Computed values

crystal & space group & theory & electronic band gap at the PBE0 level [eV] \\
\hline
CsRbP$_{2}$S$_{6}$ & Pmmn & PBE0 & 3.65 \\
Ac4Be3O9 & P21 & PBE0 & 5.72 \\